compound  symmetry  method  result
AuLuGe  P6₃mc, No. 186  r²SCAN  plasma frequency 1.33 eV; √⟨v_F²⟩ 3.42 ×10⁵ m/s; ρλ 123 ×10⁻¹⁶ Ω m²; lowest plasma frequency ω_p 0.97 eV; max. plasma freq. 1.47 eV; ρλ product along the best axis 104 ×10⁻¹⁶ Ω m²
AuPtMgBa₂  P4/nmm, No. 129  r²SCAN  mean Bader effective charge Q_B of Ba 1.23 e; mean Bader effective charge Q_B of Mg 1.42 e; mean Bader effective charge Q_B of Pt -1.51 e; mean Bader effective charge Q_B of Au -2.36 e